DFT results

Compound & Space group & Method & Remark & Formation energy [eV atom⁻¹] \\
\hline
Ta2WCN2 & Pm & MACE-MPA-0 (machine-learned potential) & doubtful: it relaxed to a cell whose proportions differ from the given one's by over 8% & -0.5 \\